{"formula": "Si(100)-(2×1), with one Br on each dimer atom", "case": "recoil ejection of Si from the surface, kick along the outward normal to the Si atom, which has 4 Si-Si bonds to the surface and lies 3.31 Å below the highest atom, 1.18 nm² cell at 0 K, one trajectory after a recoil of 17.93 eV", "xc": "r2SCAN molecular dynamics", "ΔE_pot at 44.91 fs [eV]": 9.54, "ΔE_pot at 55.17 fs [eV]": 8.38, "ΔE_pot at 65.16 fs [eV]": 9.30, "ΔE_pot at 75.88 fs [eV]": 10.94, "ΔE_pot at 87.8 fs [eV]": 12.37, "ΔE_pot at 100.85 fs [eV]": 12.90}